Crystal	Space group	Theory	Remark	E_mix (ref. TlNbOBr4 and TlTaOBr4, both C2) [meV/atom]
triclinic Tl2TaNbO2Br8	No. 1	HSE06	doubtful: it includes the strain energy of another functional's geometry	2.081